Simulation summary

When the etch step (*O)2SiF2 + CF4(g) → (*O)SiF3 + *OCF3 (CF4 breaking the Si-O back bond) on a-SiO2 surface at a coverage of 4.1 F nm⁻² (site: Si, initial bonds: F 1.56 Å, F 1.58 Å, O 1.60 Å, O 1.61 Å, bond broken: 1.61 Å, cell area: 1.45 nm²) is calculated with transition-state theory on r²SCAN+rVV10 (remark: this method missed its lab check on barriers; one patch of a glass that a learned potential made; one site of one small amorphous model; the surface is metastable, as it has a lower form), the log10 of the reaction rate per free site in s⁻¹ from the gas phase at 1 Torr and 25 °C is -46.7, the log10 of the reaction rate per free site in s⁻¹ from the gas phase at 1 Torr and 250 °C is -25.8, the log10 of the reaction rate per free site in s⁻¹ from the gas phase at 1 Torr and 600 °C is -14.5, the log10 k (k in s⁻¹, reaction from the adsorbed state, 25 °C) is -41.5, the log10 k (k in s⁻¹, reaction from the adsorbed state, 250 °C) is -18.7 and the log10 k (k in s⁻¹, reaction from the adsorbed state, 600 °C) is -6.5.
When the etch step (*Si)2SiF2 + HCl(g) → (*Si)SiClF2 + *SiH (HCl breaking the Si-Si back bond; once the site has reacted with 1 F2) on Si(111), with one F on each top Si atom (1.15 nm² cell) is calculated with transition-state theory on RPBE//r²SCAN+rVV10 (remark: r2SCAN+rVV10 missed its lab check on barriers; an adsorbed atom starts beneath the surface), the log10 of the reaction rate per free site in s⁻¹ from the gas phase at 1 Torr and 25 °C is -30.3, the log10 of the reaction rate per free site in s⁻¹ from the gas phase at 1 Torr and 250 °C is -16.2 and the log10 of the reaction rate per free site in s⁻¹ from the gas phase at 1 Torr and 600 °C is -8.6.
When the reaction SiH3CH3(g) → SiH2CH3* + H* (dissociative adsorption) at the two atoms of one dimer (bare Ge and bare Ge) on clean Ge(001)-(2×1) surface (2.56 nm² supercell) is calculated with transition-state theory on rev-vdW-DF2//r²SCAN+rVV10 (remark: r2SCAN+rVV10 missed its lab check on barriers), the log10 of the reaction rate per free site in s⁻¹ from the gas at 1 Torr and 300 °C is -1.0, the log10 of the reaction rate per free site in s⁻¹ from the gas at 1 Torr and 400 °C is -0.6, the log10 of the reaction rate per free site in s⁻¹ from the gas at 1 Torr and 500 °C is -0.2, the log10 of the surface reaction rate constant in s⁻¹, starting from the adsorbed state, at 300 °C is 6.5, the log10 of the surface reaction rate constant in s⁻¹, starting from the adsorbed state, at 400 °C is 7.3 and the log10 of the surface reaction rate constant in s⁻¹, starting from the adsorbed state, at 500 °C is 8.0.
We ran transition-state theory on RPBE//r²SCAN+rVV10 on the etch step CHF3(g) → CHF2 (on 2 Co) + F (on 3 Co) (CHF3 breaking its C-F bond) on bare cobalt (0001) facet (0.84 nm² supercell) (remark: not checked against measurements) and found that its log10 of the reaction rate per free site (s⁻¹) from the gas at 1 Torr and 25 °C is -26.6, its log10 of the reaction rate per free site (s⁻¹) from the gas at 1 Torr and 250 °C is -13.7 and its log10 of the reaction rate per free site (s⁻¹) from the gas at 1 Torr and 600 °C is -6.6.
We ran transition-state theory on r²SCAN+rVV10 on the etch step CF3I(g) → CF3 (on 2 Mg and 1 O) + I (on 2 Mg) (CF3I breaking its C-I bond) on bare MgO(100) (1.41 nm² cell) (remark: not checked against measurements; a lower path may exist) and found that its log10 of the reaction rate per free site in s⁻¹ from the gas phase at 1 Torr and 25 °C is -27.6, its log10 of the reaction rate per free site in s⁻¹ from the gas phase at 1 Torr and 250 °C is -15.2, its log10 of the reaction rate per free site in s⁻¹ from the gas phase at 1 Torr and 600 °C is -8.4, its log10 k (k in s⁻¹, reaction from the adsorbed state, 25 °C) is -22.8, its log10 k (k in s⁻¹, reaction from the adsorbed state, 250 °C) is -7.6 and its log10 k (k in s⁻¹, reaction from the adsorbed state, 600 °C) is 0.5.
When the reaction AsH3(g) → AsH2* + H* (dissociative adsorption) at the two atoms of one dimer (bare As and bare As) on adsorbate-free c(4×4)β GaAs(001) (middle dimer of the dimer group, 1.28 nm² slab cell) is calculated with transition-state theory on rev-vdW-DF2//r²SCAN+rVV10 (remark: r2SCAN+rVV10 missed its lab check on barriers), the log10 of the reaction rate per free site in s⁻¹ from the gas at 1 Torr and 400 °C is -6.8, the log10 of the reaction rate per free site in s⁻¹ from the gas at 1 Torr and 550 °C is -4.9, the log10 of the reaction rate per free site in s⁻¹ from the gas at 1 Torr and 700 °C is -3.6, the log10 of the surface reaction rate constant in s⁻¹, starting from the adsorbed state, at 400 °C is 1.2 and the log10 of the surface reaction rate constant in s⁻¹, starting from the adsorbed state, at 550 °C is 3.2.
When the reaction SiH2Cl2(g) → SiH2Cl* + Cl* (dissociative adsorption; SiH2Cl goes to the Ge atom and Cl to the Si atom) at two bonded surface atoms (bare Si and bare Ge) on otherwise H-covered Si(110) (1.25 nm² cell) is calculated with transition-state theory on r²SCAN+rVV10 (remark: this method missed its lab check on barriers), the log10 of the reaction rate per free site in s⁻¹ from the gas at 1 Torr and 400 °C is 1.9, the log10 of the reaction rate per free site in s⁻¹ from the gas at 1 Torr and 600 °C is 1.7, the log10 of the reaction rate per free site in s⁻¹ from the gas at 1 Torr and 800 °C is 1.6, the log10 of the reaction rate per free site in s⁻¹ from the gas at 1 Torr and 1000 °C is 1.6, the log10 of the surface reaction rate constant in s⁻¹, starting from the adsorbed state, at 400 °C is 10.4 and the log10 of the surface reaction rate constant in s⁻¹, starting from the adsorbed state, at 600 °C is 10.7.
When the ligand transfer F* + BCl3 → Cl* + BFCl2, which hands Cl to a top Si atom (originally bonded to 3 N and 1 F) on F/NH-terminated β-Si3N4(0001) (6.0 F/nm², 6.0 NH/nm²) (1.50 nm² supercell) is calculated with transition-state theory on RPBE//r²SCAN+rVV10 (remark: r2SCAN+rVV10 missed its lab check on barriers), the log10 of the reaction rate per free site (s⁻¹) from the gas at 1 Torr and 150 °C is -26.2, the log10 of the reaction rate per free site (s⁻¹) from the gas at 1 Torr and 250 °C is -21.0 and the log10 of the reaction rate per free site (s⁻¹) from the gas at 1 Torr and 350 °C is -17.5.
When the reaction SiCl2(g) + H* → SiHCl2* (insertion in a surface bond) at a surface Si atom at a step's edge on stepped H-terminated 4H-SiC(000-1) surface with bilayer-high steps (2.62 nm² supercell) is calculated with transition-state theory on RPBE//r²SCAN+rVV10 (remark: not checked against measurements), the log10 of the reaction rate per free site in s⁻¹ from the gas at 1 Torr and 1100 °C is -2.3, the log10 of the reaction rate per free site in s⁻¹ from the gas at 1 Torr and 1350 °C is -1.6 and the log10 of the reaction rate per free site in s⁻¹ from the gas at 1 Torr and 1600 °C is -1.0.
When the reaction N-H* + MoO2Cl2 → N-MoO2Cl* + HCl (first ligand exchange) on TiN(111), with a full layer of NH in the places of the next N (0.93 nm² cell) is calculated with transition-state theory on rev-vdW-DF2//r²SCAN+rVV10 (remark: r2SCAN+rVV10 missed its lab check on barriers; a lower path may exist; other bonds change too; the path was followed in a higher electronic state), the log10 of the reaction rate per free site in s⁻¹ from the gas at 1 Torr and 200 °C is -1.7, the log10 of the reaction rate per free site in s⁻¹ from the gas at 1 Torr and 300 °C is -1.3, the log10 of the reaction rate per free site in s⁻¹ from the gas at 1 Torr and 400 °C is -1.0, the log10 of the surface reaction rate constant in s⁻¹, starting from the adsorbed state, at 100 °C is -2.4, the log10 of the surface reaction rate constant in s⁻¹, starting from the adsorbed state, at 200 °C is 0.5 and the log10 of the surface reaction rate constant in s⁻¹, starting from the adsorbed state, at 300 °C is 2.4.
We ran transition-state theory on rev-vdW-DF2//r²SCAN+rVV10 on the etch step CH3Cl(g) → CH3 (on 1 O) + Cl (on 1 Hf) (CH3Cl breaking its C-Cl bond) on clean monoclinic HfO2(-111) surface (1.31 nm² supercell) (remark: not checked against measurements) and found that its log10 of the reaction rate per free site (s⁻¹) from the gas at 1 Torr and 25 °C is -9.3, its log10 of the reaction rate per free site (s⁻¹) from the gas at 1 Torr and 250 °C is -4.7, its log10 of the reaction rate per free site (s⁻¹) from the gas at 1 Torr and 600 °C is -2.0, its log10 of the surface reaction rate constant in s⁻¹ at 25 °C, from the adsorbed state is -8.3, its log10 of the surface reaction rate constant in s⁻¹ at 250 °C, from the adsorbed state is 0.7 and its log10 of the surface reaction rate constant in s⁻¹ at 600 °C, from the adsorbed state is 5.5.
When the reaction H(g) + H* → H2(g) (abstraction by a radical) at a surface N adatom on H-covered GaN(0001)-(2×2) surface with N adatoms (1.05 nm² supercell) is calculated with transition-state theory on ωB97M-V//r²SCAN+rVV10 (remark: r2SCAN+rVV10 missed its lab check on barriers), the log10 of the reaction rate per free site in s⁻¹ from the gas at 1 Torr and 700 °C is 2.6, the log10 of the reaction rate per free site in s⁻¹ from the gas at 1 Torr and 900 °C is 3.2 and the log10 of the reaction rate per free site in s⁻¹ from the gas at 1 Torr and 1100 °C is 3.6.
When the reaction H2(g) + CH3* → H* + CH4(g) (exchange with a surface group; the molecule's H atom bonds to the surface group's C atom, and the rest of the molecule stays on the surface) at a surface In atom on otherwise adsorbate-free InP(001) in the 2×4 mixed-dimer structure (with an H-terminated P neighbour, 2.77 nm² supercell) is calculated with transition-state theory on ωB97M-V//r²SCAN+rVV10 (remark: not checked against measurements), the log10 of the reaction rate per free site in s⁻¹ from the gas at 1 Torr and 400 °C is -9.7, the log10 of the reaction rate per free site in s⁻¹ from the gas at 1 Torr and 550 °C is -7.2 and the log10 of the reaction rate per free site in s⁻¹ from the gas at 1 Torr and 700 °C is -5.5.
We ran transition-state theory on HSE06-D3(BJ)//r²SCAN+rVV10 on the reaction SiHCl3(g) → SiHCl2* + Cl* (dissociative adsorption) at the two atoms of one dimer (bare Si and bare Si) on H-covered silicon (001) surface with 2×1 periodicity, apart from the reaction site, containing one subsurface P atom just under the reaction site (2.36 nm² supercell) (remark: r2SCAN+rVV10 missed its lab check on barriers) and found that its log10 of the reaction rate per free site in s⁻¹ from the gas at 1 Torr and 400 °C is 2.4, its log10 of the reaction rate per free site in s⁻¹ from the gas at 1 Torr and 600 °C is 2.0, its log10 of the reaction rate per free site in s⁻¹ from the gas at 1 Torr and 800 °C is 1.9, its log10 of the reaction rate per free site in s⁻¹ from the gas at 1 Torr and 1000 °C is 1.8, its log10 of the surface reaction rate constant in s⁻¹, starting from the adsorbed state, at 400 °C is 9.4 and its log10 of the surface reaction rate constant in s⁻¹, starting from the adsorbed state, at 600 °C is 9.8.